aluminium oxide, recoil event initiated on the oxygen sublattice, corundum structure, PKA coordinated by 4 Al, 190-atom supercell at 0 K, recoil direction [0.96 -1 0.04 0.74], 29° from the direction to a bonded neighbor, impact parameter 0.8 Å with the O atom 2.6 Å ahead, single trajectory, PKA energy 46.9 eV by r2SCAN molecular dynamics -> time of maximum potential energy 54.2 fs, distance between the recoiling atom and its original site at the time of maximum PE 2.58 angstrom, closest approach between any two aluminum atoms in the cell 2.03 angstrom, minimum Al–O pair separation r$_{min}$ attained in the simulation box 1.18 angstrom, closest approach between any two oxygen atoms in the cell 1.11 angstrom
MgO in Fm-3m, recoiling Mg atom, bonded to 6 O, 184-atom cell at 0 K, kicked about 3° off [110], 43° from pointing at a bonded neighbour, on a line that passes 0.1 Å from the Mg atom 3.0 Å ahead, one trajectory after a recoil of 35.7 eV by r2SCAN molecular dynamics -> time of maximum potential energy 62.3 fs, distance between the recoiling atom and its original site at the time of maximum PE 1.89 angstrom, closest approach between any two magnesium atoms in the cell 1.30 angstrom, minimum Mg–O pair separation r$_{min}$ attained in the simulation box 1.52 angstrom, closest approach between any two oxygen atoms in the cell 2.45 angstrom
HfO2, recoiling O atom, monoclinic baddeleyite structure, axes a < b < c, β = 99°, bonded to 3 Hf, 192-atom cell at 0 K, kicked along [-1 -0.35 0.36], 68° from pointing at a bonded neighbour, on a line that passes 0.8 Å from the Hf atom 3.5 Å ahead, one trajectory after a recoil of 35.7 eV by r2SCAN molecular dynamics -> time of maximum potential energy 25.6 fs, distance between the recoiling atom and its original site at the time of maximum PE 3.11 angstrom, closest approach between any two hafnium atoms in the cell 2.88 angstrom, minimum Hf–O pair separation r$_{min}$ attained in the simulation box 1.40 angstrom, closest approach between any two oxygen atoms in the cell 1.23 angstrom